Calculated properties

1. Mo6ReMn (I4/mmm), species: O2: r²SCAN energy release (−ΔE) on reactive uptake of O<sub>2</sub> 7.61 eV per molecule, first-step gravimetric O<sub>2</sub> capacity 2.0 %